* Ba2Pt2In (space group C2/c), (010) surface, 6.2 Å film: PBEsol E_surf 0.79 J/m2